Task: estimate the SevenNet-l3i5 (machine-learned potential) result for Lu2CN2O2 (space group P-3m1).
Answer: heat of formation -2.3 eV/atom

Q: What does SevenNet-l3i5 (machine-learned potential) give for CuAu2Sb (space group Pmmm)?
A: The heat of formation is 0.2 eV/atom.

Task: estimate the r2SCAN meta-GGA result for C6H7NS3 (space group P21/m) (remark: doubtful: it includes the strain energy of another functional's geometry).
Answer: heat of formation 0.0 eV/atom

Task: estimate the HSE06 hybrid DFT result for Hg2Zn2S3Se (space group R3m).
Answer: heat of formation -0.5 eV/atom